Formula  Symmetry  Method  ħω_p [eV]  RMS Fermi velocity [×10⁵ m/s]  Resistivity–mean free path product (ρλ) [×10⁻¹⁶ Ω m²]  ħω_p,min [eV]  Maximum plasma frequency [eV]  Resistivity scaling figure of merit ρλ for the best axis [×10⁻¹⁶ Ω m²]
Hf$_2$Fe$_5$AlB$_2$  P4/mbm, no. 127  DFT (r2SCAN)  3.12  2.67  16.9  1.73  4.82  7.99